DFT results

We ran DFT (PBEsol) on the barium hafnium selenide BaHfSe3 in P-1 and found that its computed smallest direct gap is 0.222 eV.
When the (001) facet of lanthanum titanium oxide LaTiO3 in C2/m (11.7 Å thick layer) is calculated with AM05 (remark: doubtful: the gap is so narrow that the bands may be crossed or inverted), the computed band gap is 0.09 eV. In experiments on bulk LaTiO3 (orthorhombic perovskite, Pbnm, Pnma), the band gap is 0.2 eV.
When the (110) surface of Ti5S4 in I4/m (6.6 Å film) is calculated with PET-OMat-S (machine-learned potential), the surface energy is 0.62 J/m2.
When the (10-10) facet of hexagonal Cr2N (12.3 Å thick layer) is calculated with DFT (r2SCAN), the density of states within about 0.2 eV of the Fermi level is 0.870 states/eV per atom.
We ran DFT (r2SCAN) on zinc at the gallium position in Ba-Mn-Ga compound BaMnGa3 in P4/mmm (site fraction 1/18) and found that its mean distance from the doped site to its 2 nearest neighbours is 2.491 Å and its change in volume per atom is 0.175 %.
When the Y-Nb-Al compound YNb2Al4 in I4/mmm is calculated with TPSS (remark: doubtful: the average over energy may be far from the value at the Fermi level itself, and can even change the other way), the density of states within about 0.4 eV of the Fermi level is 0.595 states/eV per atom.
We ran SOGGA11 on the thallium mercury indium bromide TlHgInBr6 in P312 (remark: doubtful: it relaxed to a cell whose proportions differ from the given one's by over 8%) and found that its hole mass (harmonic mean over directions) is 3.609 m_e.
We ran DFT (PBEsol) on the (001) facet of iridium bismuth phosphide IrBiP in P21/c (11.7 Å thick layer) and found that its computed band gap is 0.00 eV.
We ran DFT (PBEsol) on the (100) surface of Mg5Sb in Cmmm (6.6 Å film) and found that its surface energy is 0.68 J/m2.
We ran DFT (PBEsol) on a neutral indium-on-ruthenium antisite defect in La-Ru-In compound LaRuIn5 in P4/mmm (28-atom supercell) and found that its density of states within about 0.4 eV of the Fermi level is 0.435 states/eV per atom.
We ran vdW-DF-cx on the nickel tin selenide Ni5SnSe2 in Fmmm and found that its density of states within about 0.4 eV of the Fermi level is 0.621 states/eV per atom.
We ran BEEF-vdW on the (10-10) facet of Sc-Ru-Rh-Ga compound Sc3RuRh2Ga3 in P-62m (6.3 Å thick layer) and found that its density of states within about 0.2 eV of the Fermi level is 0.636 states/eV per atom.